Calculated properties

* I-AuBr, +3.6% shear strain between [001] and [100]: r2SCAN+D3(BJ) mean electron mass 0.20 electron masses